DFT results

| Compound | Space group | Method | Re(ε) at 633 nm | Imaginary part of the dielectric constant at a wavelength of 633 nm |
|---|---|---|---|---|
| Y2Sc4Si3O2 | I4/mmm | r²SCAN | 6.2 | 13 |